{"compound": "orthorhombic InAl3N4", "space_group": "Cmmm", "system": "neutral Al on the In site, simulation box of 32 atoms", "method": "DFT (r2SCAN)", "mean outward shift of the defect site's first shell of neighbours [Å]": -0.125, "largest shift of a host atom [Å]": 0.146}
{"compound": "orthorhombic Hf5In3", "space_group": "Cmmm", "system": "neutral In vacancy (next to 10 Hf and 2 In), simulation box of 32 atoms", "method": "DFT (r2SCAN)", "mean outward shift of the defect site's first shell of neighbours [Å]": -0.029, "largest shift of a host atom [Å]": 0.180}
{"compound": "orthorhombic Fe5Ga3", "space_group": "Cmmm", "system": "neutral Fe vacancy (site 1 of 3), simulation box of 32 atoms", "method": "DFT (r2SCAN)", "mean outward shift of the defect site's first shell of neighbours [Å]": -0.029, "largest shift of a host atom [Å]": 0.138}
{"compound": "Zr2Ni4GaSb", "space_group": "P-3m1", "system": "neutral Ga vacancy, 32-atom cell", "method": "DFT (r2SCAN)", "mean outward shift of the defect site's first shell of neighbours [Å]": 0.000, "largest shift of a host atom [Å]": 0.040}